LC-ωPBE-D3(BJ)/SMD//B3LYP-D4 predicts that HF-assisted peracetic acid oxidation of the Si–H bond in Si(SiH₃)₂(OH)-H in water (Si cluster model) (3 further explicit waters, etchant at 1 mol/L, its parts already together, an alternative to the lowest path found, one-step oxidation) (remark: this method missed its lab check) has a Δ‡G at 25 °C (greatest increase from the reactants or any preceding local minimum) of 151.1 kJ mol⁻¹.

DLPNO-CCSD(T)/CBS//B3LYP-D4 plus ωB97M-V/SMD solvation gives cleavage of Si–P in SiF₃–PH₂ by HF₂⁻ (aq.), phosphorus-doped Si cluster model (3 further explicit waters, etchant at 1 mol/L, associative path) (remark: this method missed its lab check; rough, as its top isn't a saddle) a Δ‡G at 25 °C (greatest increase from the reactants or any preceding local minimum) of 36.7 kJ mol⁻¹ and a log10 of the per-bond transition state theory rate in s⁻¹ at 25 °C in 1 M etchant of 6.4.

ωB97M-V/SMD//B3LYP-D4 gives the aqueous cleavage of the Si-N bond of Si(OPO(OH)2)(OH)2-NHSiH3 (a cluster model of nitride in phosphoric acid) by OH⁻ with N(CH3)4⁺ (3 further explicit waters, etchant at 1 mol/L, its parts already together, associative path) (remark: this method missed its lab check; ωB97M-V's Si-N barriers are far below those from measured etch rates) a Δ‡G at 25 °C (greatest increase from the reactants or any preceding local minimum) of 60.5 kJ mol⁻¹ and a per-bond log10 TST rate (rate in s⁻¹) for 1 M preassociated etchant at T = 25 °C of 2.2.

PBE0-D3(BJ)/SMD//B3LYP-D4 predicts that the aqueous cleavage of the Si-H bond of SiF3-H by acid hydrolysis with H3O⁺ (3 further explicit waters, etchant at 1 mol/L, associative path) (remark: this method missed its lab check; probably too high, as the hydronium must stay beside the bond) has a Δ‡G at 25 °C (greatest increase from the reactants or any preceding local minimum) of 106.1 kJ mol⁻¹ and a log10 of the per-bond transition state theory rate in s⁻¹ at 25 °C in 1 M etchant of -5.8.

PBE0-D3(BJ)/SMD//B3LYP-D4 gives the aqueous cleavage of the Si-N bond of SiF2-NH in the ring SiF2NH(SiH2NH)3 (a cluster model of silicon nitride) by acid hydrolysis with H3O⁺ (3 further explicit waters, etchant at 1 mol/L, an alternative to the lowest path found, associative path) (remark: this method missed its lab check; a structure keeps a stray imaginary mode; ωB97M-V's Si-N barriers are far below those from measured etch rates) a Δ‡G at 25 °C (greatest increase from the reactants or any preceding local minimum) of 57.6 kJ mol⁻¹.

PBE0-D3(BJ)/SMD//B3LYP-D4 predicts that Zr–O bond cleavage in Zr(OH)₃-OZr(OH)₃ (ZrO₂ cluster model) by acetic acid in aqueous solution (3 further explicit waters, etchant at 1 mol/L, an alternative to the lowest path found, a path on which the metal first binds the new group) (remark: this method missed its lab check; the metal has fewer neighbors than in many solids, so may react far more easily than its film; the metal may hold too few waters; ωB97M-V's barriers on metals are below measured ones; forms with a further bridge, which can be much lower, were left out) has a Δ‡G at 25 °C (greatest increase from the reactants or any preceding local minimum) of 42.5 kJ mol⁻¹.

ωB97M-V/C-PCM//B3LYP-D4 gives OH⁻ attack on a ScCl₂(H₂O)-OSc(OH)₂(H₂O) cluster representing Sc₂O₃ with Sc–O bond rupture in aqueous medium (3 further explicit waters, etchant at 1 mol/L, hydrolysis) (remark: this method missed its lab check; the metal has fewer neighbors than in many solids, so may react far more easily than its film; the metal may hold too few waters; ωB97M-V's barriers on metals are below measured ones; forms with a further bridge, which can be much lower, were left out) a Δ‡G at 25 °C (greatest increase from the reactants or any preceding local minimum) of 58.3 kJ mol⁻¹ and a log10 of the per-bond transition state theory rate in s⁻¹ at 25 °C in 1 M etchant of 2.6.

ωB97M-V/C-PCM//B3LYP-D4 predicts that the Ge–Ge bond-breaking reaction of NH₄⁺/HF₂⁻ with Ge(OH)₃-GeH₃, a cluster model for germanium, in water (3 further explicit waters, etchant at 1 mol/L, its parts already together, associative path) (remark: this method missed its lab check; ωB97M-V's barriers for Ge and SiGe are far above those from measured etch rates) has a Δ‡G at 25 °C (greatest increase from the reactants or any preceding local minimum) of 139.4 kJ mol⁻¹ and a per-bond log10 TST rate (rate in s⁻¹) for 1 M preassociated etchant at T = 25 °C of -11.6.